First-principles data

Within r2SCAN-L, Ta5C6 in Cmmm, no. 65 (remark: doubtful: the cells may differ in a second way, such as a distortion that only some of them made, so their differences needn't come from the stated change) is found to have a N(E) within ~0.4 eV of EF of 0.174 states/eV per atom.
Within EAM (force field), Ni3Cu7 in Cm is found to have a bulk modulus B0 of 135 GPa.